Computed values

r²SCAN predicts that In11O24Sb3 in P1 has an average QTAIM atomic volume of In of 11.8 Å3, an average QTAIM atomic volume of Sb of 9.3 Å3 and an average QTAIM atomic volume of O of 12.8 Å3.
r²SCAN predicts that CoCr4V5 in P4/mmm has an average QTAIM atomic volume of V of 11.1 Å3, an average QTAIM atomic volume of Cr of 13.7 Å3 and an average QTAIM atomic volume of Co of 14.5 Å3.
r²SCAN gives MgMnS4Zr in Imma an average QTAIM atomic volume of Mg of 6.6 Å3, an average QTAIM atomic volume of Mn of 11.5 Å3, an average QTAIM atomic volume of Zr of 12.5 Å3 and an average QTAIM atomic volume of S of 30.1 Å3.
r²SCAN+U+rVV10 predicts that Cl3FV2 in C2/m has an average QTAIM atomic volume of V of 11.0 Å3, an average QTAIM atomic volume of Cl of 27.3 Å3 and an average QTAIM atomic volume of F of 14.2 Å3.
r²SCAN+U predicts that MnSn2F11 in C2 has an average QTAIM atomic volume of Mn of 7.7 Å3, an average QTAIM atomic volume of Sn of 9.3 Å3 and an average QTAIM atomic volume of F of 13.8 Å3.
r²SCAN predicts that Pd5PtZr6 in P-1 has an average QTAIM atomic volume of Zr of 14.7 Å3, an average QTAIM atomic volume of Pd of 22.0 Å3 and an average QTAIM atomic volume of Pt of 25.2 Å3.
r²SCAN+rVV10 predicts that CsKPH in P3m1 has an average QTAIM atomic volume of Cs of 40.9 Å3, an average QTAIM atomic volume of K of 24.3 Å3, an average QTAIM atomic volume of P of 42.2 Å3 and an average QTAIM atomic volume of H of 11.3 Å3.
r²SCAN gives AgSn2(PO4)3 in R-3c an average QTAIM atomic volume of Ag of 21.6 Å3, an average QTAIM atomic volume of Sn of 9.3 Å3, an average QTAIM atomic volume of P of 2.8 Å3 and an average QTAIM atomic volume of O of 15.9 Å3.
r²SCAN+U+rVV10 gives Ge2I6V in C2/m an average QTAIM atomic volume of Ge of 19.0 Å3, an average QTAIM atomic volume of V of 13.6 Å3 and an average QTAIM atomic volume of I of 43.5 Å3.
r²SCAN gives Ba3O7Ru in P4/mbm an average QTAIM atomic volume of Ba of 22.9 Å3, an average QTAIM atomic volume of Ru of 8.3 Å3 and an average QTAIM atomic volume of O of 13.5 Å3.
r²SCAN predicts that FeNi2V in P4/mmm has an average QTAIM atomic volume of V of 9.5 Å3, an average QTAIM atomic volume of Fe of 11.5 Å3 and an average QTAIM atomic volume of Ni of 12.2 Å3.
r²SCAN gives Ca3O9Si2Zr in P21/c an average QTAIM atomic volume of Ca of 12.0 Å3, an average QTAIM atomic volume of Zr of 10.3 Å3, an average QTAIM atomic volume of Si of 2.8 Å3 and an average QTAIM atomic volume of O of 16.0 Å3.
r²SCAN predicts that AuGdSe2 in P-421m has an average QTAIM atomic volume of Gd of 17.0 Å3, an average QTAIM atomic volume of Au of 25.3 Å3 and an average QTAIM atomic volume of Se of 28.2 Å3.
r²SCAN gives Ba2MgPt2Sn3 in Cm an average QTAIM atomic volume of Ba of 28.8 Å3, an average QTAIM atomic volume of Mg of 9.9 Å3, an average QTAIM atomic volume of Pt of 31.3 Å3 and an average QTAIM atomic volume of Sn of 29.0 Å3.
r²SCAN gives NbMn4Rh in F-43m an average QTAIM atomic volume of Nb of 15.1 Å3, an average QTAIM atomic volume of Mn of 12.4 Å3 and an average QTAIM atomic volume of Rh of 19.2 Å3.
r²SCAN predicts that Er2OS2 in P21/c has an average QTAIM atomic volume of Er of 14.0 Å3, an average QTAIM atomic volume of O of 12.6 Å3 and an average QTAIM atomic volume of S of 26.3 Å3.